{"compound": "MgYPt₄", "space_group": "F4̄3m", "method": "PET-OMat-S (machine-learned potential)", "bulk elastic modulus [GPa]": 159}
{"compound": "Ca₄BiTe₂Br", "space_group": "I4/mmm", "method": "MACE-MPA-0 (machine-learned potential)", "bulk elastic modulus [GPa]": 29}
{"compound": "Ta₄AlGa", "space_group": "I422", "method": "DFT-PBEsol", "bulk elastic modulus [GPa]": 197}
{"compound": "AuRhCu2", "space_group": "P4/mmm", "method": "DFT-PBEsol", "bulk elastic modulus [GPa]": 195}